Simulation summary

formula  symmetry  system  functional  calculated energy band gap [eV]  measured
2H-CuGaO2  P63/mmc  +2% biaxial strain in the (0001) plane, other dimensions held  HSE06+D3(BJ)-ATM  1.97  unstrained CuGaO2 (delafossite): optical gap = 3.6 eV (direct absorption edge)
TiSSe  -  free-standing 2D crystal, uniaxial strain εyy = +1.5%, y in-plane and ⊥ shortest lattice vector  DFT (r2SCAN)  0.00  -